First-principles data

## am-InGaZnO4, Zn atom (bonded to 4 O; to 5 O without the defect; 2.49 Å from the defect) at an O vacancy holding one H (charge +1; as H on metal; the missing O was bonded to 2 In and 2 Zn; nearest metals Zn at 1.9 Å, In at 2.0 Å, In at 2.4 Å, Zn at 2.5 Å and Zn at 3.8 Å)
HSE06 on r²SCAN geometries results
remark: such values missed their lab check; a learned potential made the glass
quadrupole coupling C_Q of ⁶⁷Zn: -33.8 MHz